Relaxed structures from a DFT study of B on Ga's site at the As core of the 30° Shockley partial in GaAs (F-43m)

They can include metastable forms and reference structures, such as a clean host or a free molecule. Learned potentials proposed many of the starting structures, and made any amorphous part.

The defect in the dipole's cell (As288BGa287), relaxed in r2SCAN:
576
Lattice="21.4436 -19.6645 0.9696 20.3312 19.6645 -0.8532 0 0 16.0337" pbc="T T T"
As 12.493 9.401 -0.356
Ga 28.787 10.296 -0.29
As 17.19 6.121 -0.183
As 24.17 6.145 -0.152
Ga 19.51 6.936 -0.151
Ga 26.48 6.976 -0.205
As 19.49 9.393 -0.163
As 26.474 9.44 -0.211
Ga 14.827 10.21 -0.231
Ga 21.808 10.208 -0.157
As 14.854 12.674 -0.203
As 21.921 2.86 -0.073
Ga 17.247 3.664 -0.118
Ga 24.225 3.687 -0.097
As 21.821 12.663 -0.12
Ga 17.186 13.485 -0.131
Ga 24.137 13.478 -0.148
As 24.145 15.931 -0.066
Ga 15.187 0.376 0.04
As 17.244 15.943 -0.041
Ga 19.573 16.776 -0.017
As 12.942 -0.519 0.123
Ga 26.858 -2.86 0.24
Ga 12.937 -2.998 0.274
As 29.294 -6.938 0.408
As 31.642 -3.585 0.4
B 10.729 -6.25 0.469
Ga 31.623 -6.069 0.5
As 10.732 -4.136 0.467
As 8.668 -6.914 0.575
Ga 6.114 -2.901 0.74
Ga 33.998 -2.806 0.865
As 6.16 -0.439 0.937
Ga 3.92 0.431 0.994
As 41.192 -0.424 1.111
Ga 38.911 0.418 1.174
As 4.229 2.876 1.225
As 34.162 -0.362 1.291
Ga 6.609 3.644 1.316
As 6.647 6.115 1.396
Ga 34.486 3.757 1.514
As 34.523 6.199 1.544
Ga 8.989 6.917 1.57
Ga 11.328 10.249 1.622
As 11.427 2.779 1.695
As 32.188 2.998 1.681
As 13.688 6.117 1.724
Ga 29.908 7.001 1.672
As 29.893 9.436 1.692
As 9.605 -0.701 1.817
Ga 13.738 3.654 1.801
As 27.622 6.141 1.791
Ga 16.012 6.938 1.806
As 16 9.398 1.786
As 22.976 9.399 1.839
Ga 18.325 10.21 1.838
Ga 25.288 10.218 1.797
As 25.332 12.664 1.812
As 18.438 2.857 1.907
As 25.38 2.859 1.912
Ga 20.746 3.675 1.918
Ga 27.677 3.684 1.852
As 20.686 6.129 1.86
Ga 22.998 6.945 1.85
As 18.343 12.669 1.875
Ga 20.665 13.485 1.891
As 30.04 -0.407 1.958
Ga 18.598 0.407 2.049
Ga 25.516 0.404 2.012
As 20.703 15.942 1.98
Ga 23.017 16.775 1.957
As 16.318 -0.423 2.074
As 23.216 -0.419 2.05
Ga 11.781 0.355 2.072
As 18.723 -16.783 2.219
Ga 21.039 -15.954 2.186
As 11.748 -6.943 2.218
As 21.039 -3.685 2.19
Ga 16.413 -2.873 2.196
Ga 23.353 -2.873 2.193
As 21.106 -13.499 2.264
Ga 16.497 -12.663 2.318
Ga 23.43 -12.686 2.277
As 16.498 -10.215 2.339
As 23.45 -10.228 2.301
Ga 18.808 -9.404 2.295
As 18.78 -6.952 2.275
As 25.766 -6.962 2.316
Ga 14.096 -6.162 2.29
Ga 21.094 -6.14 2.262
As 14.128 -3.717 2.278
As 28.049 -3.68 2.288
Ga 30.37 -2.821 2.325
Ga 11.855 -9.394 2.397
Ga 25.779 -9.422 2.351
Ga 28.092 -6.138 2.385
Ga 9.596 -3.103 2.402
Ga 32.166 0.658 2.386
As 30.45 -10.266 2.492
As 32.792 -6.936 2.54
Ga 7.33 -6.184 2.576
As 7.259 -3.752 2.692
Ga 35.134 -6.151 2.76
As 35.187 -3.691 2.85
Ga 37.541 -2.888 2.942
Ga 7.513 0.322 2.891
As 2.789 -0.426 2.975
Ga 0.519 0.424 3.042
As 37.78 -0.433 3.164
Ga 35.498 0.374 3.265
As 7.824 2.771 3.304
As 35.612 2.864 3.471
Ga 10.192 3.565 3.638
As 10.169 6.058 3.6
Ga 33.364 7.04 3.55
Ga 31.084 3.857 3.694
As 31.048 6.272 3.682
Ga 12.493 6.925 3.702
As 12.496 9.403 3.651
Ga 28.738 10.234 3.715
As 14.942 2.852 3.844
As 28.84 2.868 3.845
As 17.196 6.13 3.825
Ga 26.463 6.954 3.801
As 19.497 9.398 3.842
As 26.434 9.403 3.795
Ga 14.827 10.218 3.778
Ga 21.815 10.214 3.846
As 14.849 12.683 3.808
Ga 24.164 13.49 3.836
As 21.913 2.854 3.935
Ga 17.255 3.675 3.891
Ga 24.215 3.673 3.911
As 24.158 6.128 3.855
Ga 19.515 6.942 3.857
As 21.84 12.67 3.875
Ga 17.181 13.489 3.882
As 24.173 15.941 3.927
Ga 15.13 0.403 4.045
Ga 22.05 0.401 4.045
Ga 28.911 0.385 3.982
As 17.233 15.948 3.981
Ga 19.562 16.777 3.998
As 12.859 -0.439 4.129
As 19.755 -0.417 4.066
As 26.626 -0.42 4.059
As 22.182 -16.781 4.185
Ga 17.574 -15.957 4.239
Ga 24.522 -15.959 4.202
As 17.564 -3.686 4.211
As 24.528 -3.692 4.223
Ga 19.867 -2.87 4.183
As 17.637 -13.499 4.31
As 24.589 -13.502 4.284
Ga 19.949 -12.681 4.276
As 19.962 -10.224 4.3
Ga 15.332 -9.396 4.347
Ga 22.281 -9.413 4.3
As 15.268 -6.952 4.307
As 22.26 -6.956 4.277
Ga 17.587 -6.137 4.262
Ga 24.583 -6.148 4.303
Ga 12.951 -2.893 4.264
Ga 26.847 -2.867 4.257
Ga 26.933 -12.712 4.36
As 13.017 -10.177 4.407
As 26.956 -10.242 4.367
As 29.297 -6.938 4.415
Ga 10.712 -6.203 4.37
As 10.694 -3.78 4.45
As 31.657 -3.584 4.404
Ga 29.288 -9.416 4.47
Ga 31.628 -6.07 4.506
As 8.405 -6.992 4.596
Ga 6.147 -2.87 4.729
Ga 34.036 -2.844 4.861
As 6.285 -0.423 4.899
Ga 32.249 0.656 4.87
Ga 4.007 0.41 4.956
As 41.149 -0.422 5.149
Ga 38.859 0.419 5.223
As 4.25 2.863 5.222
As 34.371 -0.428 5.291
Ga 6.634 3.612 5.311
As 6.66 6.095 5.393
Ga 34.501 3.779 5.485
As 34.52 6.224 5.539
As 32.224 2.982 5.645
Ga 8.996 6.912 5.569
Ga 11.329 10.25 5.629
As 9.435 -0.583 5.703
As 11.422 2.787 5.714
As 13.688 6.124 5.733
Ga 29.901 7.019 5.714
As 29.889 9.454 5.714
Ga 13.729 3.66 5.812
Ga 27.669 3.689 5.832
As 27.616 6.145 5.801
Ga 16.013 6.942 5.813
As 16.004 9.401 5.791
As 22.966 9.394 5.849
Ga 18.33 10.211 5.844
Ga 25.276 10.212 5.81
As 25.277 12.661 5.841
As 18.434 2.859 5.918
As 25.373 2.857 5.922
Ga 20.744 3.672 5.929
As 20.682 6.126 5.869
Ga 22.994 6.941 5.858
As 18.355 12.669 5.877
Ga 20.679 13.488 5.89
As 30.238 -0.35 5.952
Ga 25.478 0.402 6.049
As 20.721 15.944 5.98
Ga 23.04 16.778 5.953
As 16.287 -0.414 6.071
As 23.188 -0.423 6.076
Ga 11.611 0.341 6.101
Ga 18.578 0.407 6.051
As 18.713 -16.782 6.233
Ga 21.033 -15.955 6.199
As 21.03 -3.686 6.204
Ga 16.393 -2.866 6.205
Ga 23.344 -2.876 6.206
As 21.103 -13.498 6.275
Ga 16.496 -12.653 6.324
Ga 23.428 -12.683 6.287
As 16.489 -10.204 6.347
As 23.451 -10.224 6.309
Ga 18.8 -9.397 6.305
As 25.772 -6.954 6.323
As 18.757 -6.945 6.277
Ga 14.14 -6.143 6.337
Ga 21.077 -6.141 6.268
As 14.103 -3.692 6.28
As 28.073 -3.661 6.293
Ga 30.399 -2.784 6.324
Ga 11.873 -9.413 6.448
Ga 25.782 -9.418 6.356
As 11.847 -6.979 6.41
Ga 28.103 -6.126 6.391
As 30.453 -10.27 6.497
Ga 9.536 -2.872 6.454
As 32.791 -6.936 6.551
Ga 7.246 -6.172 6.619
As 7.254 -3.739 6.699
Ga 35.132 -6.15 6.781
As 35.174 -3.688 6.885
As 2.851 -0.421 6.949
Ga 37.522 -2.874 6.964
Ga 7.615 0.334 7
Ga 0.569 0.421 7.03
As 37.695 -0.411 7.218
Ga 35.4 0.46 7.349
As 7.812 2.8 7.341
As 35.59 2.924 7.488
Ga 10.176 3.588 7.641
As 10.171 6.076 7.611
Ga 33.366 7.015 7.575
Ga 31.083 3.738 7.682
As 31.067 6.19 7.681
Ga 12.495 6.934 7.71
As 12.5 9.409 7.66
Ga 28.727 10.252 7.726
As 28.812 2.888 7.843
As 17.192 6.131 7.834
Ga 26.457 6.949 7.812
As 26.431 9.402 7.805
Ga 14.833 10.216 7.786
As 14.864 12.679 7.815
Ga 28.996 0.442 7.917
As 14.932 2.855 7.853
As 21.911 2.853 7.947
Ga 17.246 3.675 7.9
Ga 24.216 3.674 7.921
As 24.152 6.128 7.865
Ga 19.512 6.941 7.866
As 19.492 9.397 7.853
Ga 21.809 10.212 7.858
As 21.82 12.669 7.894
Ga 17.198 13.488 7.887
Ga 24.131 13.493 7.861
As 24.167 15.946 7.942
As 26.696 -0.41 8.035
Ga 15.1 0.405 8.049
As 17.253 15.947 7.976
Ga 19.584 16.776 8.003
As 12.822 -0.424 8.128
As 19.721 -0.415 8.083
Ga 22.022 0.399 8.064
As 22.197 -16.783 8.186
Ga 24.536 -15.964 8.197
As 17.548 -3.68 8.224
As 24.537 -3.688 8.228
Ga 19.853 -2.868 8.194
Ga 17.573 -15.948 8.255
As 17.631 -13.49 8.319
As 24.596 -13.505 8.286
Ga 19.946 -12.677 8.285
As 19.96 -10.219 8.307
Ga 22.28 -9.41 8.307
As 22.253 -6.953 8.282
As 15.291 -6.945 8.35
Ga 17.599 -6.134 8.29
Ga 24.582 -6.146 8.307
Ga 12.93 -2.871 8.277
Ga 26.857 -2.86 8.257
Ga 26.939 -12.714 8.352
As 26.958 -10.243 8.368
Ga 15.328 -9.395 8.363
As 29.296 -6.941 8.423
As 31.642 -3.585 8.416
As 13.02 -10.202 8.452
Ga 29.29 -9.418 8.474
Ga 10.7 -6.162 8.456
Ga 31.624 -6.07 8.516
As 10.664 -3.736 8.451
As 8.395 -6.978 8.603
Ga 6.142 -2.87 8.733
Ga 33.998 -2.806 8.882
As 6.277 -0.416 8.929
Ga 4.001 0.415 8.976
As 41.207 -0.424 9.14
Ga 38.923 0.418 9.196
As 4.243 2.871 9.231
As 34.161 -0.362 9.308
Ga 6.614 3.656 9.311
As 6.652 6.125 9.404
Ga 34.483 3.772 9.534
As 34.514 6.219 9.571
Ga 8.995 6.921 9.579
Ga 11.331 10.251 9.639
As 11.412 2.799 9.719
As 32.188 3.001 9.698
As 13.686 6.126 9.743
Ga 29.906 7.013 9.689
As 29.888 9.452 9.706
As 9.426 -0.563 9.829
Ga 13.721 3.663 9.821
As 27.621 6.142 9.807
Ga 16.012 6.942 9.824
As 16.003 9.402 9.804
Ga 25.273 10.21 9.819
As 18.423 2.856 9.927
As 25.38 2.858 9.929
Ga 20.736 3.668 9.938
Ga 27.678 3.685 9.869
As 20.676 6.123 9.879
Ga 22.989 6.938 9.87
As 22.963 9.392 9.859
Ga 18.329 10.214 9.856
As 18.354 12.673 9.896
As 25.272 12.66 9.852
Ga 20.68 13.49 9.916
As 30.042 -0.406 9.973
Ga 25.517 0.403 10.028
As 20.722 15.948 9.998
Ga 23.043 16.78 9.973
As 16.233 -0.411 10.098
As 23.216 -0.422 10.066
Ga 11.607 0.359 10.117
Ga 18.54 0.403 10.07
As 18.729 -16.783 10.234
Ga 21.046 -15.957 10.201
As 21.036 -3.686 10.206
Ga 16.374 -2.862 10.22
Ga 23.35 -2.875 10.21
As 21.109 -13.5 10.277
Ga 16.491 -12.655 10.338
Ga 23.434 -12.688 10.29
As 23.451 -10.229 10.313
Ga 18.801 -9.399 10.315
As 25.766 -6.963 10.326
As 18.761 -6.947 10.301
Ga 21.081 -6.141 10.281
As 14.078 -3.684 10.296
As 28.051 -3.681 10.304
Ga 30.371 -2.82 10.341
As 16.489 -10.206 10.359
Ga 25.78 -9.424 10.359
Ga 14.126 -6.134 10.366
Ga 28.093 -6.139 10.399
Ga 32.167 0.66 10.401
As 30.454 -10.263 10.507
Ga 11.861 -9.383 10.474
As 11.821 -6.937 10.511
Ga 9.521 -2.864 10.475
As 32.796 -6.934 10.556
Ga 7.241 -6.18 10.629
As 7.252 -3.748 10.703
Ga 35.138 -6.15 10.777
As 35.19 -3.69 10.866
Ga 37.546 -2.889 10.959
As 2.865 -0.418 10.986
Ga 7.572 0.389 10.991
Ga 0.573 0.418 11.056
As 37.783 -0.434 11.18
Ga 35.501 0.372 11.277
As 7.782 2.836 11.342
As 35.616 2.862 11.481
Ga 10.156 3.583 11.641
As 10.165 6.072 11.624
Ga 33.361 7.049 11.593
Ga 31.085 3.859 11.71
As 31.047 6.274 11.698
Ga 12.491 6.927 11.722
As 12.496 9.405 11.671
Ga 28.736 10.233 11.735
As 17.187 6.124 11.845
Ga 26.463 6.954 11.817
As 26.432 9.404 11.814
Ga 14.827 10.218 11.796
As 14.851 12.684 11.826
As 14.919 2.846 11.864
As 28.841 2.868 11.862
Ga 17.24 3.666 11.913
Ga 24.215 3.671 11.927
As 24.157 6.127 11.872
Ga 19.509 6.938 11.877
As 19.494 9.395 11.863
Ga 21.813 10.213 11.87
As 21.843 12.67 11.912
Ga 17.185 13.489 11.9
Ga 24.168 13.489 11.892
Ga 28.915 0.385 11.998
As 21.912 2.852 11.951
As 17.239 15.948 11.996
As 24.178 15.947 11.958
Ga 19.569 16.777 12.014
As 19.746 -0.419 12.067
As 26.63 -0.421 12.074
Ga 15.041 0.396 12.095
Ga 22.046 0.399 12.054
As 22.194 -16.783 12.199
Ga 24.531 -15.963 12.208
As 17.557 -3.687 12.22
As 24.532 -3.695 12.237
Ga 19.862 -2.872 12.196
As 12.727 -0.436 12.196
Ga 17.578 -15.958 12.253
As 17.64 -13.5 12.321
As 24.594 -13.504 12.297
Ga 19.953 -12.683 12.288
As 19.966 -10.226 12.312
Ga 22.285 -9.414 12.314
As 22.264 -6.958 12.288
Ga 24.587 -6.151 12.316
Ga 17.584 -6.138 12.308
Ga 12.919 -2.878 12.309
Ga 26.849 -2.867 12.272
Ga 26.932 -12.7 12.365
As 26.956 -10.233 12.379
Ga 15.329 -9.391 12.372
As 15.262 -6.947 12.381
As 29.298 -6.936 12.43
As 31.658 -3.584 12.42
As 13.012 -10.165 12.477
Ga 29.29 -9.413 12.484
Ga 31.63 -6.069 12.522
As 10.623 -3.673 12.515
As 8.386 -6.99 12.616
Ga 10.669 -6.127 12.579
Ga 6.163 -2.903 12.747
Ga 34.037 -2.844 12.876
As 6.345 -0.445 12.938
Ga 32.248 0.655 12.885
Ga 4.056 0.417 13
As 41.165 -0.421 13.153
Ga 38.873 0.417 13.23
As 4.247 2.875 13.243
As 34.37 -0.429 13.302
Ga 6.604 3.676 13.328
As 6.648 6.138 13.416
Ga 34.507 3.763 13.498
As 34.532 6.203 13.555
Ga 8.992 6.924 13.59
Ga 11.329 10.252 13.648
As 11.374 2.76 13.74
As 32.225 2.98 13.66
Ga 29.903 7.01 13.729
As 29.889 9.443 13.729
Ga 13.707 3.63 13.835
Ga 27.669 3.69 13.849
As 13.672 6.101 13.755
As 27.617 6.146 13.816
Ga 16.001 6.927 13.833
As 15.996 9.39 13.81
Ga 25.283 10.209 13.835
As 18.434 2.854 13.932
As 25.375 2.859 13.937
Ga 20.745 3.67 13.946
As 20.683 6.125 13.887
Ga 22.996 6.941 13.877
As 22.971 9.394 13.87
Ga 18.323 10.204 13.863
As 18.348 12.664 13.898
As 25.319 12.655 13.889
Ga 20.671 13.484 13.916
As 30.239 -0.35 13.97
As 20.717 15.942 14
Ga 23.034 16.779 13.979
As 16.299 -0.427 14.066
As 23.193 -0.424 14.083
Ga 18.588 0.403 14.054
Ga 25.482 0.403 14.062
As 18.719 -16.783 14.246
Ga 21.039 -15.957 14.212
As 21.037 -3.688 14.213
Ga 16.401 -2.878 14.22
Ga 23.349 -2.876 14.219
As 21.107 -13.5 14.288
Ga 16.503 -12.66 14.337
Ga 23.432 -12.684 14.3
As 23.454 -10.225 14.323
Ga 18.81 -9.405 14.32
As 18.781 -6.953 14.296
As 25.776 -6.954 14.338
Ga 21.094 -6.142 14.284
As 14.109 -3.715 14.288
As 28.074 -3.661 14.309
Ga 30.4 -2.785 14.34
Ga 11.608 0.341 14.272
As 16.5 -10.213 14.359
Ga 25.784 -9.417 14.372
Ga 14.079 -6.158 14.41
Ga 28.105 -6.125 14.407
As 30.452 -10.261 14.517
Ga 11.846 -9.37 14.51
As 32.79 -6.934 14.568
As 11.723 -6.913 14.69
Ga 7.312 -6.204 14.681
As 7.219 -3.773 14.741
Ga 9.541 -3.082 14.656
Ga 35.13 -6.149 14.796
As 35.173 -3.687 14.901
Ga 37.523 -2.876 14.976
As 2.848 -0.419 14.97
Ga 0.569 0.422 15.037
Ga 7.364 0.381 15.034
As 37.698 -0.414 15.224
As 9.537 -0.692 15.305
As 7.768 2.816 15.343
Ga 35.402 0.453 15.361
As 35.594 2.912 15.502
As 10.156 6.068 15.633
Ga 33.374 6.986 15.581
Ga 10.154 3.581 15.667
Ga 31.083 3.732 15.697
As 31.069 6.181 15.696
Ga 12.486 6.923 15.73
Ga 28.995 0.441 15.933
As 14.934 2.825 15.868
As 28.811 2.886 15.86
As 19.744 -0.415 16.084
As 26.694 -0.41 16.052
Ga 22.038 0.404 16.072
As 22.192 -16.782 16.206
Ga 24.527 -15.959 16.22
As 17.568 -3.69 16.23
As 24.538 -3.687 16.244
Ga 19.87 -2.868 16.205
Ga 17.576 -15.953 16.267
As 17.637 -13.496 16.333
As 24.591 -13.502 16.305
Ga 19.951 -12.681 16.299
As 19.967 -10.224 16.322
Ga 22.286 -9.412 16.324
As 22.266 -6.955 16.299
Ga 17.621 -6.142 16.299
Ga 24.59 -6.145 16.325
Ga 26.931 -12.704 16.383
As 26.954 -10.236 16.393
Ga 15.339 -9.413 16.374
As 15.318 -6.966 16.356
As 13.036 -10.238 16.451
Ga 29.287 -9.414 16.495
